Calculated properties

formula, system, functional, remark, result
HCOOH adsorbed on Rh(100), -, detailed balance with unit sticking on rev-vdW-DF2, this method missed its lab check on binding energies, base-10 logarithm of the desorption rate constant in s⁻¹ at 200 °C 8.2; base-10 logarithm of the desorption rate constant in s⁻¹ at 300 °C 9.5; base-10 logarithm of the desorption rate constant in s⁻¹ at 400 °C 10.4
Ti(CH3)2Cp2 adsorbed on Si/Ti-terminated C54-TiSi2(131) (axes a < b < c), -, detailed balance with unit sticking on rev-vdW-DF2, this method missed its lab check on binding energies, base-10 logarithm of the desorption rate constant in s⁻¹ at 200 °C -1.4; base-10 logarithm of the desorption rate constant in s⁻¹ at 300 °C 2.0; base-10 logarithm of the desorption rate constant in s⁻¹ at 400 °C 4.3
Al(CH3)Cl2 adsorbed on Al/Cu-terminated η2-CuAl (001) (b < c < a axis convention), -, detailed balance with unit sticking on optB88-vdW//rev-vdW-DF2, the same calculation in rev-vdW-DF2 missed its lab check on binding energies, base-10 logarithm of the desorption rate constant in s⁻¹ at 200 °C -4.5; base-10 logarithm of the desorption rate constant in s⁻¹ at 300 °C -0.8; base-10 logarithm of the desorption rate constant in s⁻¹ at 400 °C 1.8
Co(Me-amd)2 adsorbed on Co(0001), "Me-amd: N,N'-dimethylacetamidinate", detailed balance with unit sticking on rev-vdW-DF2, this method missed its lab check on binding energies, base-10 logarithm of the desorption rate constant in s⁻¹ at 400 °C -0.8
adsorbed Al(C2H5)2Cl on Al/Ni-terminated NiAl(110), -, detailed balance with unit sticking on optB88-vdW//rev-vdW-DF2, the same calculation in rev-vdW-DF2 missed its lab check on binding energies, base-10 logarithm of the desorption rate constant in s⁻¹ at 200 °C 2.8
Al(EtCp)Cl2 adsorbed on Al/Ru-terminated RuAl(110), -, detailed balance with unit sticking on optB88-vdW//rev-vdW-DF2, "the same calculation in rev-vdW-DF2 missed its lab check on binding energies; an adsorbate's ring lies on the surface, and has nearly left its metal", base-10 logarithm of the desorption rate constant in s⁻¹ at 200 °C -16.0; base-10 logarithm of the desorption rate constant in s⁻¹ at 300 °C -9.8; base-10 logarithm of the desorption rate constant in s⁻¹ at 400 °C -5.5
NO on aluminum-terminated D0₂₃-structured ZrAl3(110), -, detailed balance with unit sticking on RPBE//rev-vdW-DF2, "the same calculation in rev-vdW-DF2 missed its lab check on binding energies; some starts fell apart, so it may be short-lived", base-10 logarithm of the desorption rate constant in s⁻¹ at 200 °C -6.0; base-10 logarithm of the desorption rate constant in s⁻¹ at 300 °C -2.0; base-10 logarithm of the desorption rate constant in s⁻¹ at 400 °C 0.9
ZrCp2Cl2 adsorbed on Si-terminated ZrSi2(021) (axes c < a < b), -, detailed balance with unit sticking on optB88-vdW//rev-vdW-DF2, the same calculation in rev-vdW-DF2 missed its lab check on binding energies, base-10 logarithm of the desorption rate constant in s⁻¹ at 200 °C 6.0; base-10 logarithm of the desorption rate constant in s⁻¹ at 300 °C 8.0; base-10 logarithm of the desorption rate constant in s⁻¹ at 400 °C 9.4